Crystal; Case; Functional; Remark; Shortest distance from the molecule's H to the surface's N [Å]; Height of the precursor's Ru above the undisturbed layer's top heavy atom [Å]; Net Bader charge of the adsorbed molecule [e]
NH2/NH-terminated amorphous Si3N4 (4.3 NH2/nm², 4.3 NH/nm²); "bis(ethylcyclopentadienyl)ruthenium adsorbed on a full inhibitor layer of hexafluoroacetylacetone (enol) (bound by Hhfac + NH2* → C5HO2F6* + NH3; 1.7 per nm²), less one molecule per cell,, supercell area of 1.16 nm²"; r2SCAN+rVV10; "one patch of a glass that a learned potential made; the slab has a lower form"; 2.45; -0.4; 0.02